DFT results

Compound & Space group & System & Method & Remark & Lu 4d core-level binding energy shift relative to substitutional Lu on the Hf site in charge state -1 [eV] \\
\hline
monoclinic HfO₂ & P2₁/c, #14 & S_O–Lu_Hf, charge +1, on the O site with 3 Hf at 2.04 to 2.14 Å, atom: Lu with 6 O at 2.09 to 2.28 Å and 1 S at 2.69 Å, part of the defect & HSE06 ΔSCF on r2SCAN geometries & such values missed their lab check, which had only other elements & 0.90 \\